Computed values

When hexagonal KC (space group P-62m) is calculated with DFT-PBEsol, the lowest optical phonon at the zone centre (negative if imaginary) is 48.53 cm⁻¹, the mean electronic relative permittivity is 2.714, the long-wavelength refractive index (mean over directions) is 1.647 and the birefringence (extraordinary less ordinary index) is 0.106.